{"compound": "RhCu3Al6", "space_group": "P3m1", "method": "HISS", "electronic density of states near the Fermi level (within about 0.4 eV) [states/eV per atom]": 0.145}
{"compound": "Sc6InGa", "space_group": "P4/mmm", "system": "Li substituting for Ga, 1 in 4", "method": "DFT-LDA", "remark": "doubtful: it includes the strain energy of another functional's geometry", "ΔE_sub [eV]": 2.4}
{"compound": "Ni2B", "space_group": "Pnma", "method": "DFT (PBEsol)", "electronic density of states near the Fermi level (within about 0.4 eV) [states/eV per atom]": 0.595, "Hill shear modulus [GPa]": 91.91, "VRH-averaged elastic modulus E [GPa]": 248.3, "Poisson's ratio (Voigt–Reuss–Hill average)": 0.351, "longitudinal sound velocity v_l (polycrystalline) [km s⁻¹]": 6.966, "polycrystalline shear wave velocity [km s⁻¹]": 3.339}
{"compound": "RhGa4Al", "space_group": "I4/mcm", "system": "iron-on-aluminum substitution, with 25% iron", "method": "MS2", "electronic density of states near the Fermi level (within about 0.4 eV) [states/eV per atom]": 0.384, "spin polarization near the Fermi level [%]": -2.03, "total magnetization of the cell [μB]": 2.523, "largest atomic spin magnetic moment [μB]": 2.430}
{"compound": "Fe3N2", "space_group": "Pnma", "method": "HSE06 hybrid DFT", "computed E_g [eV]": 0.0}
{"compound": "Pt8Ag", "space_group": "I4/mmm", "system": "(100) surface, 5.0-Å-thick slab", "method": "r2SCAN meta-GGA", "average nearest-neighbour interatomic distance [angstrom]": 2.665, "geometric slab thickness excluding atomic radii [angstrom]": 3.333, "minimum atomic pair distance r_min [angstrom]": 2.643}
{"compound": "ScAgGa", "space_group": "Immm", "system": "(100) surface, 8.9-Å-thick slab", "method": "r²SCAN+D3(BJ)-ATM", "surface energy γ [J m-2]": 1.6}
{"compound": "IrPt3Sb8", "space_group": "R-3", "system": "(0001) surface, 7.5 Å film", "method": "MS-B86bl", "remark": "doubtful: it includes the strain energy of another functional's geometry", "surface energy γ [J m-2]": 1.1}
{"compound": "Tl2Cu2HfSe4", "space_group": "C2/m", "system": "(010) surface, 3.8-Å-thick slab", "method": "HISS+SOC", "E_vac − E_CBM [eV]": 4.0}
{"compound": "Sb2Se3", "space_group": "P21/m", "system": "(010) surface, 4.0 Å film", "method": "HSE06 hybrid DFT", "computed direct band gap [eV]": 2.490, "expt.": "bulk Sb2Se3 (Pnma): smallest direct gap 1.22 eV"}
{"compound": "ZnAl3", "space_group": "P4/mmm", "system": "(110) surface, 8.0-Å-thick slab", "method": "HSE06 hybrid DFT", "remark": "doubtful", "work function Φ [eV]": 4.5}
{"compound": "InAl5N5As", "space_group": "P3m1", "system": "neutral nitrogen vacancy defect (site 2 of 5), cell size N_atoms = 36", "method": "TM", "electronic density of states near the Fermi level (within about 0.4 eV) [states/eV per atom]": 0.207}
{"compound": "WGe2", "space_group": "I4/mmm", "system": "Ni substituting for Ge, 25% Ni", "method": "revTPSS", "electronic density of states near the Fermi level (within about 0.4 eV) [states/eV per atom]": 0.837}
{"compound": "CaRhBi2", "space_group": "P4/nmm", "system": "(100) surface, 9.0-Å-thick slab", "method": "HSE06 hybrid DFT", "electronic density of states near the Fermi level (within about 0.2 eV) [states/eV per atom]": 0.219}
{"compound": "BaMg2Ag4Zn", "space_group": "R-3m", "system": "gold-on-silver substitution (13-fold site), 1 in every 16 substituted", "method": "r2SCAN meta-GGA", "cell parameter a [angstrom]": 4.643, "c lattice constant [angstrom]": 29.11, "average distance from the impurity site to the 13 nearest atoms [angstrom]": 3.036, "change in cell volume per atom [%]": -0.125}
{"compound": "K4Pd2TeSe3", "space_group": "Cm", "method": "r2SCAN meta-GGA", "Hill shear modulus [GPa]": 10.06, "VRH-averaged elastic modulus E [GPa]": 27.00, "K2PdSe2–K2PdTe2 mixing energy (Cmc21 endmembers as reference) [meV atom⁻¹]": 9.981, "Poisson's ratio (Voigt–Reuss–Hill average)": 0.342, "longitudinal sound velocity v_l (polycrystalline) [km s⁻¹]": 3.183, "polycrystalline shear wave velocity [km s⁻¹]": 1.559}